NbW2TaSi5 (Cm) / r²SCAN / DOS within ~0.2 eV of EF 0.347 states/eV per atom
SnWTe4 (P2/m) / WC / DOS within ~0.2 eV of EF 0.541 states/eV per atom
rock salt TiN / GGA-PBEsol / DOS within ~0.2 eV of EF 0.406 states/eV per atom / mean Fermi velocity ⟨vF⟩ 7.272 10⁵ m/s
CuAlO2 (P4mm) / rSCAN / DOS within ~0.2 eV of EF 0.216 states/eV per atom / mean Fermi velocity ⟨vF⟩ 1.747 10⁵ m/s
NbMoN2 (P-3m1), +1.6% biaxial strain in the (0001) plane / r²SCAN / DOS within ~0.2 eV of EF 0.406 states/eV per atom / mean Fermi velocity ⟨vF⟩ 5.767 10⁵ m/s
CuO (P42/mmc) / GGA-PBE / DOS within ~0.2 eV of EF 0.565 states/eV per atom / mean Fermi velocity ⟨vF⟩ 2.908 10⁵ m/s
VCuI2F (P2/m) / GGA-PBEsol / DOS within ~0.2 eV of EF 0.612 states/eV per atom / spin polarization P close to the Fermi level 89.61 % / largest atomic spin magnetic moment 2.414 Bohr magnetons
SnCuPF (P4/mmm), +3% shear, axes [001] and [100] / GGA-PBE / DOS within ~0.2 eV of EF 0.151 states/eV per atom / mean Fermi velocity ⟨vF⟩ 11.78 10⁵ m/s / energy relative to the unstrained structure 1.038 meV/atom / tangential stress 0.622 GPa
WZrS4 (P-6m2), +3% (0001) biaxial strain / r²SCAN (remark: doubtful: the k-mesh, or the interpolation on it, may be too coarse) / DOS within ~0.2 eV of EF 0.179 states/eV per atom
WIrO4 (Cmmm), uniaxial strain ∥ [010]: -2.4%, transverse dimensions constant / DFT-LDA / DOS within ~0.2 eV of EF 0.262 states/eV per atom / energy relative to the unstrained structure 13.22 meV/atom / applied uniaxial stress (σ > 0 for tension) -15.53 GPa
ZrTe2 (P-3m1), +1.5% (0001) biaxial strain / DFT-LDA / DOS within ~0.2 eV of EF 0.322 states/eV per atom / mean Fermi velocity ⟨vF⟩ 5.157 10⁵ m/s / energy relative to the unstrained structure 3.378 meV/atom / average in-plane stress (tensile positive) 1.331 GPa
CdSnSeTe (Pmm2), keeping the CdZnSeTe lattice / PBE+D3 / DOS within ~0.2 eV of EF 0.282 states/eV per atom / mean Fermi velocity ⟨vF⟩ 4.415 10⁵ m/s
BiO2 (P42/mnm), external pressure of 4 GPa / r²SCAN / DOS within ~0.2 eV of EF 0.346 states/eV per atom
ordered TiGe0.5Si1.5 (C2), +0.75% shear, axes [100] and [010] / DFT-LDA / DOS within ~0.2 eV of EF 0.382 states/eV per atom / energy relative to the unstrained structure 0.292 meV/atom / tangential stress 0.890 GPa
1T-IrTe2, +3% biaxial strain in (0001), no Poisson relaxation / r2SCAN+rVV10 / DOS within ~0.2 eV of EF 0.584 states/eV per atom / mean Fermi velocity ⟨vF⟩ 5.609 10⁵ m/s
TiSi (Cmmm) / TPSS / DOS within ~0.2 eV of EF 0.553 states/eV per atom
CdVO3 (Pm-3m), external pressure of 12 GPa / PBE+U / DOS within ~0.2 eV of EF 0.354 states/eV per atom
orthorhombic PdSi, +1.5% (001) biaxial strain / SCAN / DOS within ~0.2 eV of EF 0.273 states/eV per atom
ordered Sn0.2Ge0.2Si0.6 (R3m), -1% (0001) biaxial strain / GGA-PBE / DOS within ~0.2 eV of EF 0.055 states/eV per atom / energy relative to the unstrained structure 2.452 meV/atom / average in-plane stress (tensile positive) -1.600 GPa
Nb2CAs MAX phase, -2.4% (0001) biaxial strain / WC / DOS within ~0.2 eV of EF 0.381 states/eV per atom
ZrTaNb2N4 (P3m1) / LAK / DOS within ~0.2 eV of EF 0.250 states/eV per atom
ScRh5 (P6/mmm) / GGA-PBEsol / DOS within ~0.2 eV of EF 1.363 states/eV per atom
rock salt VC (Fm-3m) / MS2 / DOS within ~0.2 eV of EF 0.544 states/eV per atom / mean Fermi velocity ⟨vF⟩ 4.851 10⁵ m/s
MoAg (Cmmm), +2% biaxial strain in (100), no Poisson relaxation / GGA-PBEsol / DOS within ~0.2 eV of EF 0.753 states/eV per atom / mean Fermi velocity ⟨vF⟩ 5.211 10⁵ m/s